Computed values

Pca2₁ ZrO2 with 3.12% Ca on cation sites, compensated by vacancies on 1.56% of O sites, (111) film, -2% biaxial strain, Zr31CaO63 SQS cell, single domain, axis 1 = long axis, axis 3 ∥ P (fluorite reference)
functional: LDA
remark: not checked against measurements
piezoelectric strain coefficient d33,f of a clamped thin film, normal to the film plane: -4.04 pm/V

wurtzite Al0.67Sc0.33N with La on 8.33% of the cation sites, (0001) film at 0% biaxial strain, one quasi-random Al28Sc16La4N48 cell, single domain
functional: LDA
remark: the same calculation in r2SCAN+rVV10 missed its lab check
piezoelectric strain coefficient d33,f of a clamped thin film, normal to the film plane: 13.11 pm/V

wurtzite AlN with Ca on 8.33% of the cation sites and Hf on 8.33% of the cation sites, (0001) film at +1% biaxial strain, one quasi-random Al40Ca4Hf4N48 cell, single domain
functional: r2SCAN+rVV10
remark: this method missed its lab check
piezoelectric strain coefficient d33,f of a clamped thin film, normal to the film plane: 7.41 pm/V

polar orthorhombic (Pca21) HfO2 with Ti on 12.5% of the cation sites, (111) film at 0% biaxial strain, one quasi-random Hf28Ti4O64 cell, single domain, axis 1 the long one and 3 along the polarization as counted from fluorite
functional: r2SCAN+rVV10
remark: not checked against measurements
piezoelectric strain coefficient d33,f of a clamped thin film, normal to the film plane: -2.86 pm/V

polar orthorhombic (Pca21) Hf0.5Zr0.5O2 with Sc on 6.25% of the cation sites and compensating vacancies on 1.56% of the O sites, (111) film at -1% biaxial strain, one quasi-random Hf15Zr15Sc2O63 cell, single domain, axis 1 the long one and 3 along the polarization as counted from fluorite
functional: r²SCAN
remark: not checked against measurements
piezoelectric strain coefficient d33,f of a clamped thin film, normal to the film plane: -2.19 pm/V

wurtzite Al0.67Sc0.33N alloyed with La at 16.7% of the cation sites, film orientation (0001), -2% biaxial strain, single quasi-random Al24Sc16La8N48 supercell, mono-domain
functional: LDA
remark: the same calculation in r2SCAN+rVV10 missed its lab check
piezoelectric strain coefficient d33,f of a clamped thin film, normal to the film plane: 9.22 pm/V

wurtzite Al0.75Sc0.25N alloyed with La at 16.7% of the cation sites, film orientation (0001), +2% biaxial strain, single quasi-random Al28Sc12La8N48 supercell, mono-domain
functional: r2SCAN+rVV10
remark: this method missed its lab check
piezoelectric strain coefficient d33,f of a clamped thin film, normal to the film plane: 13.62 pm/V

Pca2₁ ZrO2 with 6.25% Ga on cation sites, compensated by vacancies on 1.56% of O sites, (111) film, 0% biaxial strain, Zr30Ga2O63 SQS cell, single domain, axis 1 = long axis, axis 3 ∥ P (fluorite reference)
functional: r2SCAN+rVV10
remark: not checked against measurements
piezoelectric strain coefficient d33,f of a clamped thin film, normal to the film plane: -3.79 pm/V

Pca2₁ ZrO2 with 6.25% Al on cation sites, compensated by vacancies on 1.56% of O sites, (001) film, +2% biaxial strain, Zr30Al2O63 SQS cell, single domain, axis 1 = long axis, axis 3 ∥ P (fluorite reference)
functional: GGA-PBEsol
remark: not checked against measurements
piezoelectric strain coefficient d33,f of a clamped thin film, normal to the film plane: -4.85 pm/V

Pca2₁ HfO2 with 3.12% Ca on cation sites, compensated by vacancies on 1.56% of O sites, (111) film, +2% biaxial strain, Hf31CaO63 SQS cell, single domain, axis 1 = long axis, axis 3 ∥ P (fluorite reference)
functional: r²SCAN
remark: not checked against measurements
piezoelectric strain coefficient d33,f of a clamped thin film, normal to the film plane: -0.93 pm/V

polar orthorhombic (Pca21) HfO2 with Si on 6.25% of the cation sites, (111) film at -1% biaxial strain, one quasi-random Hf30Si2O64 cell, single domain, axis 1 the long one and 3 along the polarization as counted from fluorite
functional: GGA-PBEsol
remark: not checked against measurements
piezoelectric strain coefficient d33,f of a clamped thin film, normal to the film plane: -3.11 pm/V

wurtzite AlN with Y on 8.33% of the cation sites, (0001) film at -1% biaxial strain, one quasi-random Al44Y4N48 cell, single domain
functional: r²SCAN
remark: the same calculation in r2SCAN+rVV10 missed its lab check
piezoelectric strain coefficient d33,f of a clamped thin film, normal to the film plane: 4.20 pm/V

Pca2₁ Hf0.5Zr0.5O2 with 3.12% Be on cation sites, compensated by vacancies on 1.56% of O sites, (001) film, +2% biaxial strain, Zr16Hf15BeO63 SQS cell, single domain, axis 1 = long axis, axis 3 ∥ P (fluorite reference)
functional: LDA
remark: not checked against measurements
piezoelectric strain coefficient d33,f of a clamped thin film, normal to the film plane: -5.79 pm/V

Pca2₁ Hf0.5Zr0.5O2 with 6.25% Al on cation sites, compensated by vacancies on 1.56% of O sites, (001) film, -1% biaxial strain, Hf15Zr15Al2O63 SQS cell, single domain, axis 1 = long axis, axis 3 ∥ P (fluorite reference)
functional: r²SCAN
remark: not checked against measurements
piezoelectric strain coefficient d33,f of a clamped thin film, normal to the film plane: -2.66 pm/V

wurtzite Al0.67Sc0.33N alloyed with Y at 8.33% of the cation sites, film orientation (0001), -3% biaxial strain, single quasi-random Al28Sc16Y4N48 supercell, mono-domain
functional: r2SCAN+rVV10
remark: this method missed its lab check
piezoelectric strain coefficient d33,f of a clamped thin film, normal to the film plane: 6.77 pm/V

wurtzite Al0.67Sc0.33N co-doped with Zn (8.33% of cation sites) and Ti (8.33% of cation sites), single-domain, fully relaxed Al24Sc16Ti4Zn4N48 supercell, one special quasi-random structure
functional: GGA-PBEsol
remark: the same calculation in r2SCAN+rVV10 missed its lab check; functionals disagree widely
d33,f piezo coefficient of a clamped thin film (c-axis direction): 26.47 pm/V